Formula	Symmetry	System	Method	Electron effective mass [electron masses]
Al3In5N8	P3m1, No. 156	-0.8% biaxial strain in the (0001) plane	GGA-PBE	0.08
Pb2HfTiO6	Fm-3m	-	r²SCAN	0.85